Computed values

- beta-Ga$_{2}$O$_{3}$, tungsten at the gallium position, on the 4i site with 6 O neighbours at a mean 2.00 Å, with chemical potentials relative to the elements of 0 eV for W and 0 eV for Ga: r2SCAN with HSE06 band edges (remark: an unsure finite-size correction; not checked against measurements) ΔE$_{f}$(q = +3) with the Fermi energy at the VBM -6.34 eV
- Al$_{7}$BN$_{8}$ [Cm, no. 8], carbon at the boron position, atomically ordered alloy, growth limit most favourable to defect formation, carbon and boron chemical potentials of 0 and -1.72 eV, respectively, measured from the elements: r2SCAN with HSE06 band edges (remark: the host itself is unstable; the chemical potentials are unsure; not checked against measurements) ΔE$_{f}$(q = +1) with the Fermi energy at the VBM 0.23 eV, ΔE$_{f}$(q = 0) with the Fermi energy at the VBM 3.33 eV, ΔE$_{f}$(q = -1) with the Fermi energy at the VBM 7.34 eV, defect formation enthalpy with the Fermi energy at midgap 2.77 eV
- zincblende Ge$_{0.5}$Si$_{0.5}$ [F$\bar{4}$3m, no. 216], lithium at the germanium position, under the most favourable growth conditions for the dopant, Δμ_Li = -0.6 eV and Δμ_Ge = 0 eV relative to the elemental phases: r2SCAN with HSE06 band edges (remark: not checked against measurements) ΔE$_{f}$(q = 0) with the Fermi energy at the VBM 4.00 eV, ΔE$_{f}$(q = -2) with the Fermi energy at the VBM 4.96 eV, ΔE$_{f}$(q = -3) with the Fermi energy at the VBM 6.11 eV
- AsGeSe [Pnna, no. 52], ruthenium interstitial defect, at the chemical-potential limit giving the lowest formation energy, Δμ(Ru) = -1.15 eV (elemental reference): r2SCAN+rVV10 with HSE06 band edges (remark: a lower state may be missing; not checked against measurements) ΔE$_{f}$(q = -4) with the Fermi energy at the VBM 11.17 eV, defect formation enthalpy with the Fermi energy at midgap 3.05 eV
- B3 AlAs, copper interstitial defect, at the chemical-potential limit giving the lowest formation energy, Δμ(Cu) = 0 eV (elemental reference): r2SCAN with HSE06 band edges (remark: a lower state may be missing; not checked against measurements) ΔE$_{f}$(q = +1) with the Fermi energy at the VBM 0.28 eV, ΔE$_{f}$(q = 0) with the Fermi energy at the VBM 2.31 eV, ΔE$_{f}$(q = -1) with the Fermi energy at the VBM 4.36 eV, defect formation enthalpy with the Fermi energy at midgap 1.32 eV
- B-Ta2O5 [C2/c], Ge on Ta's site, in the growth that favours it most, with chemical potentials relative to the elements of -3.25 eV for Ge and -8.07 eV for Ta: r2SCAN with HSE06 band edges (remark: not checked against measurements) ΔE$_{f}$(q = +1) with the Fermi energy at the VBM 1.89 eV, ΔE$_{f}$(q = 0) with the Fermi energy at the VBM 2.44 eV, ΔE$_{f}$(q = -1) with the Fermi energy at the VBM 3.48 eV, ΔE$_{f}$(q = -3) with the Fermi energy at the VBM 12.30 eV, defect formation enthalpy with the Fermi energy at midgap 1.11 eV
- rhombohedral GeTe, nitrogen at the tellurium position, under the most favourable growth conditions for the dopant, Δμ_N = -1.03 eV and Δμ_Te = -0.08 eV relative to the elemental phases: r2SCAN+rVV10 with HSE06 band edges + a hydrogenic model with r2SCAN's band mass (remark: not checked against measurements) ΔE$_{f}$(q = 0) with the Fermi energy at the VBM 2.57 eV
- B20 RuSi, nickel interstitial defect, at the chemical-potential limit giving the lowest formation energy, Δμ(Ni) = -0.26 eV (elemental reference): r2SCAN with HSE06 band edges (remark: an unsure finite-size correction; a lower state may be missing; not checked against measurements) ΔE$_{f}$(q = 0) with the Fermi energy at the VBM 3.03 eV, defect formation enthalpy with the Fermi energy at midgap 3.03 eV
- O$_{4}$SnZn$_{2}$ [P4$_{1}$22, no. 91], gadolinium at the zinc position, Wyckoff 4c, CN = 4 (O), d$_{avg}$ = 1.99 Å, growth conditions minimizing the formation energy, with μ_Gd − μ_Gd(element) = -5.69 eV and μ_Zn − μ_Zn(element) = -0.48 eV: r2SCAN with HSE06 band edges + a hydrogenic model with r2SCAN's band mass (remark: the guest's 4f shell is frozen; not checked against measurements) ΔE$_{f}$(q = 0) with the Fermi energy at the VBM 1.58 eV
- ZrO2 [Pca21], Ru on Zr's site, in the growth that favours it most, with chemical potentials relative to the elements of 0 eV for Ru and -7.6 eV for Zr: r2SCAN with HSE06 band edges (remark: not checked against measurements) ΔE$_{f}$(q = -3) with the Fermi energy at the VBM 12.70 eV, ΔE$_{f}$(q = -4) with the Fermi energy at the VBM 16.89 eV, defect formation enthalpy with the Fermi energy at midgap 1.46 eV
- ZnTe [F-43m], S on Te's site, in the growth that favours it most, with chemical potentials relative to the elements of -0.88 eV for S and 0 eV for Te: r2SCAN+rVV10 with HSE06 band edges (remark: the defect may not keep this charge in a larger cell; not checked against measurements) ΔE$_{f}$(q = -1) with the Fermi energy at the VBM 3.24 eV
- cubic O$_{3}$Y$_{2}$ [Ia$\bar{3}$, no. 206], palladium at the yttrium position, at the 8a Wyckoff position, CN = 6 (O), d$_{avg}$ = 2.28 Å, Δμ$_{i}$ = 0 for all exchanged species, referenced to the pure elements: HSE06 (remark: a hybrid suits this metal reservoir poorly; not checked against measurements) ΔE$_{f}$(q = -3) with the Fermi energy at the VBM 19.84 eV
- 4H-CSi [P6$_{3}$mc, no. 186], aluminum at the carbon position, 2b site, 4-fold coordinated by Si, average neighbour distance 1.88 Å, at the chemical potentials giving the lowest formation energy, μ_Al = 0 eV and μ_C = -0.59 eV referenced to the elements: r2SCAN with HSE06 band edges (remark: an unsure finite-size correction; not checked against measurements) ΔE$_{f}$(q = +4) with the Fermi energy at the VBM 3.85 eV
- zincblende GaP [F$\bar{4}$3m, no. 216], nickel interstitial defect, at the chemical-potential limit giving the lowest formation energy, Δμ(Ni) = -0.46 eV (elemental reference): r2SCAN with HSE06 band edges (remark: a lower state may be missing; not checked against measurements) ΔE$_{f}$(q = +2) with the Fermi energy at the VBM 1.56 eV, ΔE$_{f}$(q = +1) with the Fermi energy at the VBM 1.39 eV, ΔE$_{f}$(q = 0) with the Fermi energy at the VBM 1.86 eV, ΔE$_{f}$(q = -2) with the Fermi energy at the VBM 7.34 eV, defect formation enthalpy with the Fermi energy at midgap 1.86 eV
- wurtzite BeO [P6$_{3}$mc, no. 186], silicon at the beryllium position, atoms exchanged with reservoirs of the pure elements: HSE06 (remark: not converged with the cell's size; not checked against measurements) ΔE$_{f}$(q = -4) with the Fermi energy at the VBM 39.84 eV
- α-Al$_{2}$O$_{3}$ [R$\bar{3}$c, no. 167], boron at the aluminum position, under the most favourable growth conditions for the dopant, Δμ_B = -0.16 eV and Δμ_Al = -1.77 eV relative to the elemental phases: r2SCAN with HSE06 band edges (remark: not checked against measurements) ΔE$_{f}$(q = +3) with the Fermi energy at the VBM 0.48 eV, ΔE$_{f}$(q = +2) with the Fermi energy at the VBM 0.93 eV, ΔE$_{f}$(q = 0) with the Fermi energy at the VBM 2.04 eV, ΔE$_{f}$(q = -1) with the Fermi energy at the VBM 9.07 eV, ΔE$_{f}$(q = -2) with the Fermi energy at the VBM 16.23 eV, defect formation enthalpy with the Fermi energy at midgap 2.04 eV
- bixbyite In$_{2}$O$_{3}$ [Ia$\bar{3}$, no. 206], magnesium at the indium position, 24d Wyckoff site, 6 O neighbors at an average of 2.19 Å, most favourable growth conditions, Δμ_Mg = -4.85 eV and Δμ_In = -2.98 eV relative to the elemental phases: r2SCAN with HSE06 band edges (remark: not checked against measurements) ΔE$_{f}$(q = -1) with the Fermi energy at the VBM 3.07 eV, defect formation enthalpy with the Fermi energy at midgap 1.76 eV
- 1T-HfS$_{2}$ [P$\bar{3}$m1, no. 164], scandium at the hafnium position, under the most favourable growth conditions for the dopant, Δμ_Sc = -5.31 eV and Δμ_Hf = -5.1 eV relative to the elemental phases: r2SCAN+rVV10 with HSE06 band edges + a hydrogenic model with r2SCAN's band mass (remark: not checked against measurements) ΔE$_{f}$(q = 0) with the Fermi energy at the VBM 1.12 eV
- zincblende InSb, germanium at the antimony position, under the most favourable growth conditions for the dopant, Δμ_Ge = 0 eV and Δμ_Sb = -0.41 eV relative to the elemental phases: r2SCAN+rVV10 with HSE06 band edges + a hydrogenic model with r2SCAN's band mass (remark: an unsure finite-size correction; not checked against measurements) ΔE$_{f}$(q = 0) with the Fermi energy at the VBM 0.65 eV
- C [Fd$\bar{3}$m, no. 227], substitutional germanium dopant, under the most favourable growth conditions for the dopant, Δμ_Ge = 0 eV and Δμ_C = 0.12 eV relative to the elemental phases: r2SCAN with HSE06 band edges (remark: not converged with the cell's size; not checked against measurements) ΔE$_{f}$(q = 0) with the Fermi energy at the VBM 6.94 eV, defect formation enthalpy with the Fermi energy at midgap 6.94 eV
- CuAu-I Ga$_{0.5}$Al$_{0.5}$As, tin at the aluminum position, atomically ordered alloy, growth limit most favourable to defect formation, tin and aluminum chemical potentials of -0.14 and -1.24 eV, respectively, measured from the elements: r2SCAN with HSE06 band edges (remark: not checked against measurements) ΔE$_{f}$(q = +1) with the Fermi energy at the VBM -0.67 eV, ΔE$_{f}$(q = -1) with the Fermi energy at the VBM 3.30 eV, defect formation enthalpy with the Fermi energy at midgap 0.25 eV
- beta-N$_{4}$Si$_{3}$, antimony at the silicon position, under the most favourable growth conditions for the dopant, Δμ_Sb = 0 eV and Δμ_Si = -1.6 eV relative to the elemental phases: r2SCAN with HSE06 band edges (remark: not converged with the cell's size; not checked against measurements) ΔE$_{f}$(q = +1) with the Fermi energy at the VBM 2.33 eV, ΔE$_{f}$(q = 0) with the Fermi energy at the VBM 5.68 eV, ΔE$_{f}$(q = -1) with the Fermi energy at the VBM 8.07 eV, ΔE$_{f}$(q = -2) with the Fermi energy at the VBM 13.14 eV, defect formation enthalpy with the Fermi energy at midgap 5.19 eV
- 2H-MoS$_{2}$ [P6$_{3}$/mmc, no. 194], zinc at the molybdenum position, under the most favourable growth conditions for the dopant, Δμ_Zn = -1.95 eV and Δμ_Mo = -2.97 eV relative to the elemental phases: r2SCAN+rVV10 with HSE06 band edges (remark: an unsure finite-size correction; not checked against measurements) ΔE$_{f}$(q = -3) with the Fermi energy at the VBM 7.22 eV
- hexagonal InN, phosphorus interstitial defect, with Δμ_P = -1.29 eV relative to the elemental phase: r2SCAN with HSE06 band edges (remark: an unsure finite-size correction; a lower state may be missing; the guest may have taken a host atom's site; not checked against measurements) ΔE$_{f}$(q = +5) with the Fermi energy at the VBM -0.65 eV, defect formation enthalpy with the Fermi energy at midgap 1.04 eV